Calculated properties

AcGe2 (P6/mmm) by PBE -> net magnetic moment 0.00 μB per atom
K4O3 (P4/mbm) by PBE -> volume 21.3 Å³ per atom
CoF9K2Ni2 (P3m1, no. 156), transition: Néel by r²SCAN+U linear response, Monte Carlo -> Néel temperature by linear response 286 K
Cu2BI5 (P1), no spin by HSE06+D3 -> computed least direct gap 3.40 eV, density 5.62 g/cm³
ErIr2In (Fm-3m) by PBEsol, harmonic -> lowest optical phonon at Γ (negative if imaginary) by PBEsol 125 cm⁻¹, highest phonon at Γ without the LO shift by PBEsol 162 cm⁻¹, lowest phonon among the waves that double the cell (negative if imaginary) by PBEsol 66 cm⁻¹, most imaginary phonon (negative, or 0 if there is none) by PBEsol 0 cm⁻¹, top of the phonon spectrum by PBEsol 194 cm⁻¹, mean phonon frequency by PBEsol 125 cm⁻¹
Br4PdPt (P41, no. 76) by HSE06+D3 -> computed least direct gap 2.10 eV, computed band gap with spin-orbit coupling 1.93 eV, density 6.91 g/cm³, energy above competing phases -11 meV/atom
Au9Y (P4/m, no. 83) by r2SCAN -> density 16.76 g/cm³, energy above competing phases 22 meV/atom, cohesive energy 3.78 eV/atom, states at Fermi level 0.30 per eV per atom
Ir5La (P6/mmm, no. 191) by the RPA on formation and cohesion (on PBEsol's orbitals) -> formation energy by the RPA -0.22 eV per atom